DFT results

compound  symmetry  case  theory  result
TaNO  C2/m  -2.4% biaxial strain in the (001) plane  PBEsol  energy difference ΔE with respect to the unstrained lattice 23.65 meV/atom; average in-plane stress (σ$_{xx}$ + σ$_{yy}$)/2 (tensile > 0) -11.83 GPa
orthorhombic HgMg$_{3}$Te$_{4}$  Amm2  -2% [001] uniaxial strain  PBEsol  energy difference ΔE with respect to the unstrained lattice 0.802 meV/atom; axial stress under uniaxial loading (tensile positive) -0.371 GPa
AgAlS2  P3m1  +1% biaxial strain in the (10-10) plane  LDA  energy difference ΔE with respect to the unstrained lattice 2.073 meV/atom; average in-plane stress (σ$_{xx}$ + σ$_{yy}$)/2 (tensile > 0) 1.886 GPa
ScBiO3  Cc  +3% biaxial strain in the (001) plane  PBEsol  energy difference ΔE with respect to the unstrained lattice 11.07 meV/atom; average in-plane stress (σ$_{xx}$ + σ$_{yy}$)/2 (tensile > 0) 4.255 GPa
periclase (MgO)  -  -0.8% [110] uniaxial strain  PBEsol  energy difference ΔE with respect to the unstrained lattice 0.585 meV/atom; axial stress under uniaxial loading (tensile positive) -2.522 GPa
trigonal Sn$_{2}$As$_{2}$Te$_{5}$  P$\bar{3}$m1  (0001) in-plane biaxial strain of -2%  r2SCAN+rVV10  energy difference ΔE with respect to the unstrained lattice 6.401 meV/atom; average in-plane stress (σ$_{xx}$ + σ$_{yy}$)/2 (tensile > 0) -1.759 GPa
trigonal Be$_{2}$CdZn$_{3}$Te$_{6}$  P3m1  +3% shear, axes [1$\bar{1}$00] and [11$\bar{2}$0]  r2SCAN  energy difference ΔE with respect to the unstrained lattice 2.091 meV/atom; τ$_{shear}$ 0.808 GPa
α-Ge$_{3}$N$_{4}$  -  (11$\bar{2}$0) in-plane biaxial strain of +1.2%  PET-OMat-S (machine-learned potential)  energy difference ΔE with respect to the unstrained lattice 3.626 meV/atom; average in-plane stress (σ$_{xx}$ + σ$_{yy}$)/2 (tensile > 0) 3.816 GPa